{"formula": "PdIr", "sg": "P-6m2", "case": "1 + 1 superlattice", "xc": "PET-OMAD-S (machine-learned potential)", "bulk elastic modulus [GPa]": 284}